- InNaGeSe<sub>4</sub> [P2<sub>1</sub>/c]: a fit to the RPA's screening (on r2SCAN's bands) inverse range of the dielectric screening 1.12 Å⁻¹
- wulfenite (PbMoO4) [I41/a]: a fit to the RPA's screening (on r2SCAN's bands) inverse range of the dielectric screening 1.32 Å⁻¹
- TiC<sub>2</sub>O<sub>6</sub> [P2<sub>1</sub>/c]: a fit to the RPA's screening (on r2SCAN's bands) inverse range of the dielectric screening 1.33 Å⁻¹
- Y<sub>2</sub>C<sub>3</sub>N<sub>6</sub> [C2/m]: a fit to the RPA's screening (on r2SCAN's bands) inverse range of the dielectric screening 1.38 Å⁻¹
- CaTiB<sub>2</sub>O<sub>6</sub> [R-3]: a fit to the RPA's screening (on r2SCAN's bands) inverse range of the dielectric screening 1.43 Å⁻¹
- GaAl2P3 [Cc]: a fit to the RPA's screening (on r2SCAN's bands) inverse range of the dielectric screening 1.22 Å⁻¹
- WBa<sub>2</sub>O<sub>3</sub>F<sub>4</sub> [Cc]: a fit to the RPA's screening (on r2SCAN's bands) inverse range of the dielectric screening 1.38 Å⁻¹
- ordered Mg<sub>0.25</sub>Zn<sub>0.75</sub>O [Pm-3m]: a fit to the RPA's screening (on r2SCAN's bands) inverse range of the dielectric screening 1.49 Å⁻¹
- spinel Rh<sub>2</sub>MgO<sub>4</sub>: a fit to the RPA's screening (on r2SCAN's bands) inverse range of the dielectric screening 1.43 Å⁻¹
- BeHgTe2 [#122]: a fit to the RPA's screening (on r2SCAN's bands) inverse range of the dielectric screening 1.18 Å⁻¹
- orthorhombic MgSiN2 [Pna21]: a fit to the RPA's screening (on r2SCAN's bands) inverse range of the dielectric screening 1.39 Å⁻¹
- ordered Ba<sub>0.5</sub>Sr<sub>0.5</sub>V<sub>2</sub>N<sub>4</sub> [P-31m]: a fit to the RPA's screening (on r2SCAN's bands) inverse range of the dielectric screening 1.33 Å⁻¹
- K2NiF4-type ZrBa<sub>2</sub>O<sub>4</sub>: a fit to the RPA's screening (on r2SCAN's bands) inverse range of the dielectric screening 1.38 Å⁻¹
- In<sub>2</sub>Mg<sub>2</sub>S<sub>5</sub> [P-3m1]: a fit to the RPA's screening (on r2SCAN's bands) inverse range of the dielectric screening 1.24 Å⁻¹
- CdNa<sub>2</sub>S<sub>2</sub> [Ibam]: a fit to the RPA's screening (on r2SCAN's bands) inverse range of the dielectric screening 1.17 Å⁻¹
- Sc<sub>2</sub>Ba<sub>2</sub>O<sub>5</sub> [Pbam]: a fit to the RPA's screening (on r2SCAN's bands) inverse range of the dielectric screening 1.39 Å⁻¹
- Sr<sub>2</sub>SiS<sub>4</sub> [P2<sub>1</sub>/m]: a fit to the RPA's screening (on r2SCAN's bands) inverse range of the dielectric screening 1.27 Å⁻¹
- Mg3TeO6 [R-3]: a fit to the RPA's screening (on r2SCAN's bands) inverse range of the dielectric screening 1.42 Å⁻¹
- SrAlSiN3 [Cc]: a fit to the RPA's screening (on r2SCAN's bands) inverse range of the dielectric screening 1.41 Å⁻¹
- beta-Al2TiO5 [Cmcm]: a fit to the RPA's screening (on r2SCAN's bands) inverse range of the dielectric screening 1.41 Å⁻¹
- ordered CdSiAs<sub>1.5</sub>P<sub>0.5</sub> [C2]: a fit to the RPA's screening (on r2SCAN's bands) inverse range of the dielectric screening 1.21 Å⁻¹
- BiCsO<sub>2</sub> [C2/c]: a fit to the RPA's screening (on r2SCAN's bands) inverse range of the dielectric screening 1.23 Å⁻¹
- SrAg2SiS4 [I222]: a fit to the RPA's screening (on r2SCAN's bands) inverse range of the dielectric screening 1.29 Å⁻¹
- SnIn<sub>4</sub>Se<sub>8</sub> [R3m]: a fit to the RPA's screening (on r2SCAN's bands) inverse range of the dielectric screening 1.21 Å⁻¹
- ordered BeSnAs<sub>1.5</sub>P<sub>0.5</sub> [C2]: a fit to the RPA's screening (on r2SCAN's bands) inverse range of the dielectric screening 1.21 Å⁻¹
- ordered Cd<sub>0.25</sub>Zn<sub>0.75</sub>Se [P-43m]: a fit to the RPA's screening (on r2SCAN's bands) inverse range of the dielectric screening 1.20 Å⁻¹
- Ba<sub>2</sub>SrAs<sub>2</sub>O<sub>8</sub> [R-3m]: a fit to the RPA's screening (on r2SCAN's bands) inverse range of the dielectric screening 1.40 Å⁻¹
- wurtzite CdS [P63mc]: a fit to the RPA's screening (on r2SCAN's bands) inverse range of the dielectric screening 1.23 Å⁻¹
- raspite (WPbO<sub>4</sub>) [P2<sub>1</sub>/c]: a fit to the RPA's screening (on r2SCAN's bands) inverse range of the dielectric screening 1.31 Å⁻¹
- Sr4CaO5 [R-3m]: a fit to the RPA's screening (on r2SCAN's bands) inverse range of the dielectric screening 1.39 Å⁻¹
- stannite GaZn<sub>2</sub>CuSe<sub>4</sub>: a fit to the RPA's screening (on r2SCAN's bands) inverse range of the dielectric screening 1.23 Å⁻¹
- Ga2GeSe [I-42d]: a fit to the RPA's screening (on r2SCAN's bands) inverse range of the dielectric screening 1.17 Å⁻¹